crystal; space group; system; functional; longitudinal (P-wave) modulus fed into AMSET [GPa]
magnesium aluminum telluride (MgAl2Te4); I-4, #82; -; strained cells' stresses (r²SCAN+rVV10); 55
Zn2TeS; R3m, #160; -; strained cells' stresses (r²SCAN+rVV10); 101
tin selenide (SnSe5); C2/m, #12; -; strained cells' stresses (r²SCAN+rVV10); 57
Al2GeTe; I-42d; -; strained cells' stresses (r²SCAN); 99
Li2SnS3; C2/c; -; strained cells' stresses (r²SCAN+rVV10); 96
CdBe2Se3; Cc; -; strained cells' stresses (r²SCAN); 115
ScBi2Se4Cl; C2/m, #12; -; strained cells' stresses (r²SCAN+rVV10); 63
Sc3GaS6; R3; -; strained cells' stresses (r²SCAN); 129
cadmium zinc sulfide (CdZn3S4); I-42m, #121; temperature: 900, bands: hse06, carriers: holes, doping: 19; strained cells' stresses (r²SCAN+rVV10); 115
Cd3Te2Se; Cc, #9; temperature: 600, carriers: holes, doping: 19; strained cells' stresses (r²SCAN+rVV10); 65
O3-ScNaO2; -; temperature: 300, bands: hse06, carriers: electrons, doping: 19; strained cells' stresses (r²SCAN); 224
calcium lead telluride (CaPb3Te4); Cmmm, #65; temperature: 600, carriers: holes, doping: 19; strained cells' stresses (r²SCAN+rVV10); 79
Cu2Ga2Se3S; C2; -; strained cells' stresses (r²SCAN); 118
rubidium arsenide (RbAs); P212121, #19; -; strained cells' stresses (r²SCAN+rVV10); 30
ZnAlBS4; I-4; -; strained cells' stresses (r²SCAN); 117
ZrGe2O6; P-31m, #162; -; strained cells' stresses (r²SCAN+rVV10); 410
Tl2HfTe3; P21/m; temperature: 600, bands: hse06, carriers: holes, doping: 19; strained cells' stresses (r²SCAN+rVV10); 53
copper cadmium vanadium oxide (CuCdVO4); Cmcm, #63; -; strained cells' stresses (r²SCAN+U); 167
Be4Te3Se; P-43m, #215; temperature: 300, bands: hse06, carriers: electrons, doping: 19; strained cells' stresses (r²SCAN+rVV10); 126
chalcopyrite zinc tin diphosphide; I-42d, #122; temperature: 900, bands: hse06, carriers: electrons, doping: 19; strained cells' stresses (r²SCAN); 132
silver zinc gallium selenide (AgZnGaSe3); C2221, #20; temperature: 900, bands: hse06, carriers: electrons, doping: 19; strained cells' stresses (r²SCAN); 90
potassium beryllium tin telluride (K2BeSnTe4); I-42m, #121; -; strained cells' stresses (r²SCAN); 37
Mg4GeSi; R-3m; temperature: 300, bands: hse06, carriers: electrons, doping: 19; strained cells' stresses (r²SCAN+rVV10); 125
Ga4TeSe3; P63mc, #186; -; strained cells' stresses (r²SCAN+rVV10); 56
zinc-blende indium monophosphide; F-43m, #216; temperature: 600, bands: hse06, carriers: holes, doping: 19; strained cells' stresses (r²SCAN); 114
Bi3InSe6; R3m; -; strained cells' stresses (r²SCAN+rVV10); 55
tungsten(IV) telluride (WTe2); R3m, #160; -; strained cells' stresses (r²SCAN+rVV10); 78
CuCd2GaTe4; I-42m; -; strained cells' stresses (r²SCAN+rVV10); 74
YCuS2; Pnma; -; strained cells' stresses (r²SCAN); 120
lanthanum diphosphide (LaP2); Cc, #9; -; strained cells' stresses (r²SCAN); 128
gallium selenide (Ga4Se3); Pnnm, #58; -; strained cells' stresses (r²SCAN+rVV10); 72
AgCd2AlS4; I-42m; -; strained cells' stresses (r²SCAN+rVV10); 91